According to r²SCAN+rVV10, monoclinic As₂Se₃(010) on a c-BN(110) substrate has a work of separation of 0.352 J/m2, a smallest cross-interface atomic separation of 2.91 Å and a potential step due to the interface dipole of -0.256 eV.